[B3LYP-D4/C-PCM with no outer waters] water-solvated [AuI(H₂O)] complex, linear, singlet: Au-I distance = 2.568 Å, Au–O(H2O) bond length = 2.159 Å